Task: estimate the HSE result for V2BaO6 in C222, no. 21.
Answer: theoretical least direct gap 4.37 eV